| compound | symmetry | system | method | remark | result |
|---|---|---|---|---|---|
| Ruddlesden–Popper Sr4Cr3O10 | - | - | r2SCAN | not the ground state | electronic density of states near the Fermi level (within about 0.4 eV) 0.445 states/eV per atom; spin polarisation near the Fermi level 99.96 %; max. atomic spin moment ms 1.816 μB |
| (100)-oriented RbAuSe surface | Cmcm, No. 63 | 6.8 Å thick | HISS | - | calculated direct band gap 2.947 eV |